Computed values

Formula  Space group  Method  Result
CZTS  I-42m  HSE06  computed VBM–CBM gap 1.16 eV
Rh3Zn2Ga  P-3m1  r²SCAN  formation energy per atom -0.60 eV per atom
BaSrPdPt  Amm2  r²SCAN  real part of the relative permittivity at 633 nm 3.1; dielectric loss factor ε″ at 633 nm wavelength 11
ordered Cs1.5Rb0.5CoBr4  P-3m1  HSE06  computed direct band gap 4.27 eV
K2U2PuTe6  C2/m  r2SCAN+rVV10  net magnetization 0.27 T; degree of spin polarisation at the Fermi energy 100 %
SrCaZnSbP  Cmc2_1  r2SCAN+rVV10  energy above the ground-state hull 55 meV/atom; cohesive energy per atom 3.47 eV per atom; density 4.24 g/cm³; SOC-corrected formation energy -1.036 eV per atom
Y8P3NS4  R-3m  r²SCAN  nearest-neighbour bond length d(Y–N) 2.57 Å; nearest-neighbour bond length d(Y–P) 2.73 Å; nearest-neighbour bond length d(Y–S) 2.79 Å
Cs3BaPb2F9  P-3m1  r2SCAN shifted to the HSE06 gap  real part of the refractive index at 589 nm with the electric field perpendicular to c 1.62; n (E ∥ c, λ = 589 nm) 1.63